DFT results

According to PBEsol + Boltzmann transport with a constant mean free path, KS2Zr in R-3m (after r2SCAN structural relaxation) (remark: the same calculation in r2SCAN missed its lab check; the lattice has imaginary phonons at 295 K in one or more functionals; so anisotropic that a polycrystal's value can lie far from the mean) has a weak-field ordinary Hall coefficient at 295 K with the magnetic field along the a axis of -2.99 ×10⁻¹⁰ m³/C, a low-field ordinary Hall coefficient R_H at 295 K for B ∥ c of -4.28 ×10⁻¹⁰ m³/C and a direction-averaged ordinary low-field Hall coefficient R_H at 295 K (negative for electrons) of -3.42 ×10⁻¹⁰ m³/C.
According to harmonic transition-state theory on r2SCAN+rVV10//rev-vdW-DF2, H atom transfer from adsorbed CHNH to the Si-terminated NbSi2(10-12) surface, leaving CNH* (remark: the same calculation in rev-vdW-DF2 missed its lab check on barriers) has a log10 k_fwd (s⁻¹) at 200 °C of 2.3, a log10 k_fwd (s⁻¹) at 300 °C of 4.2, a log10 k_fwd (s⁻¹) at 400 °C of 5.6 and a log10(k_rev/s⁻¹) at 300 °C, per site at unit coverages of 1.6.
According to r2SCAN+rVV10, a free-standing (001) film of 2 cation layers cut from tetragonal (P42/nmc) ZrO2 (indexed on a 3.6 × 3.6 × 5.2 Å cell, in-plane lattice relaxed, with areas as cut, bare) (remark: not checked against measurements) has a cation interlayer distance d_1,2, counted from the surface and averaged over the two sides of the slab of 2.415 angstrom.
According to r²SCAN, an In atom (neighbours O at 2.07, 2.13, 2.14, 2.17 and 2.34 Å; nearest metal Ga at 3.28 Å; 5.01 Å from the defect) at an O vacancy (charge +1; the missing O was bonded to 1 In and 3 Zn; nearest metals Zn at 1.9 Å, Zn at 2.1 Å, In at 2.1 Å, Zn at 2.5 Å and Ga at 3.3 Å) in a-InGaZnO4 (remark: a learned potential made the glass; it may ionize in a larger cell; this form is never the stable one in HSE06) has a s-like net spin within the atom's PAW radius of 0.005 electrons, an on-site p spin magnetisation within the PAW radius of 0.002 electrons and a d-projected spin population within the atomic PAW sphere of 0.000 electrons.
According to scalar-relativistic Hartree-Fock, a pair of neutral Al and P atoms in vacuum (lowest electronic state found, unrestricted calculation) (remark: unlike r2SCAN's) has a twice the total spin projection (2S_z) at 0.125 Å of 2, a twice the total spin projection (2S_z) at 0.45 Å of 2 and a twice the total spin projection (2S_z) at 1.8 Å of 2.
According to r2SCAN+rVV10, an orthorhombic (Pca2_1) ZrO2(001) ferroelectric capacitor with O-terminated RuO2(100) electrodes at zero bias (8 cation planes thick, rutile RuO2 strained to fit the film, abrupt single-domain model, polarization counted from cubic fluorite, polarity named as it started) (remark: not checked against measurements) has a mean cation–anion relative polar displacement along the plane normal in the bulk of 0.29 angstrom.
At the B2GP-PLYP-D3(BJ)//ωB97X-D3(BJ) level, the gas-phase electron-impact dissociative ionization e + HfF(NH2) → HfF⁺ + NH2 + 2e (remark: not checked against measurements; the spin-orbit correction may lower a closed shell slightly too much) shows a thermochemical reaction threshold ΔE(0 K) of 11.58 eV.
At the r²SCAN level, one impact of a neutral 25 eV Ar atom on initially clean buckled-dimer Si(100)-p(2×2) with 10.2 Cl atoms added per nm² (incident along the normal, aimed at a point 0.1 Å from the middle of the widest gap between the top atoms, on a line that passes 0.29 Å from Cl 1.1 Å below the top and 0.60 Å from Si 3.0 Å below the top, slab at 0 K) (remark: not checked against measurements; one trajectory, not a mean) shows an energy of the relaxed post-impact slab and all outgoing species at rest, relative to the initial slab plus the isolated projectile of 4.35 eV.